First-principles data

H2InCl5 [P1, no. 1] was studied in HSE06+D3(BJ), where its atomic volume equals 24.3 Å3/atom. Within r²SCAN, iron(III) niobate [Cmmm, no. 65] (remark: not the ground state) is found to have a net magnetization of 0.83 μB/atom. Within r²SCAN, PbSi3C6 [Cm, no. 8] (P = 10 GPa) (remark: without LO-TO splitting) is found to have a highest Γ-point phonon frequency of 1111 cm⁻¹. Within HSE06, CsBaF3 [R3c, no. 161] (at the lattice parameters of FrBaF3) is found to have a calculated minimum direct energy gap of 7.553 eV. Within HSEsol, Ag2S [Cmcm] is found to have a calculated minimum direct energy gap of 2.195 eV. When Ag2S (P21/c) is measured, the band gap is 1.1 eV. Within WC, CsBa2F5 [I4/mmm] is found to have a softest optical mode frequency at q = 0 (negative if unstable) of -76.24 cm⁻¹. Within HSE06, LaSi3 [Pmmn, no. 59] is found to have a calculated electronic band gap of 0.00 eV. Within LDA, ScIr2Al3 [P6/mmm] is found to have a density of electronic states g(E) within roughly 0.2 eV on either side of the Fermi level of 0.619 states/eV per atom. Zn3C [R-3m, no. 166] was studied in BEEF-vdW, where its atomic volume equals 14.9 Å3/atom. Within GAM, RbScGeCl6 [P312, no. 149] is found to have an elastic stiffness c33 of 14.63 GPa, an elastic stiffness c44 of 7.51 GPa, a Poisson's ratio (Voigt–Reuss–Hill average) of 0.348, a v_L (polycrystal) of 3.167 km s⁻¹, an isotropic aggregate V_S of 1.531 km s⁻¹ and a Debye temperature (elastic) of 161.4 K. Within r²SCAN, SrAl2S4 [I422] (+1.6% biaxial strain in the (110) plane) is found to have an atomic volume of 24.2 Å3/atom. c-boron arsenide was studied in PBEsol, where its lattice thermal conductivity at 300 K, averaged over x, y and z equals 1263 W m⁻¹ K⁻¹ and its lattice thermal conductivity (κ_xx + κ_yy + κ_zz)/3 at 300 K with one isotope per element equals 1459 W m⁻¹ K⁻¹. When BAs (F-43m) is measured, the thermal conductivity is 1260 W/(m K) (zincblende, single crystal, 298 K, isotopically pure 10B, highest of many spots, time-domain thermoreflectance). ReMoS3Te [P3m1, no. 156] (P = 3 GPa) was studied in rVV10, where its atomic volume equals 19.0 Å3/atom. Sc2AlN3 [Immm] was studied in PBEsol, where its atomic volume equals 10.3 Å3/atom. Within PBEsol, Li3InAl2Te6 [I-4, no. 82] is found to have a directionally averaged hole effective mass (harmonic mean) of 0.423 m_0, a polycrystalline shear modulus in the Voigt-Reuss-Hill approximation of 11.71 GPa, a Hill-averaged Young's modulus of 30.89 GPa, an elastic stiffness c11 of 38.58 GPa and an elastic stiffness c12 of 20.05 GPa. Within MACE-MPA-0+D3(BJ) (machine-learned potential), SnWMoS6 [Cm, no. 8] (uniaxial strain ∥ [010]: +1%) is found to have a softest optical mode frequency at q = 0 (negative if unstable) of 45.44 cm⁻¹.